DFT results

Compound  System  Functional  ⁶⁹Ga quadrupolar coupling constant CQ [MHz]  Asymmetry parameter of the electric-field-gradient (EFG) tensor  N↑ − N↓ in the atom's Voronoi cell [electrons]  Spin-up minus spin-down s occupation in the atom's PAW sphere [electrons]  p-projected spin magnetization within the atom's PAW sphere [electrons]  d contribution to the site's PAW-sphere spin magnetisation [electrons]
wurtzite GaN  Mn-for-Ga substitution neighboring a N monovacancy, charge 0, spin 5/2, about Cs symmetry, nucleus: Ga with 4 N at 1.92 to 1.97 Å, 3.25 Å from the atom with the most spin, mean of 2 alike  HSE06  -8.70  0.45  0.007  0.002  0.003  0.001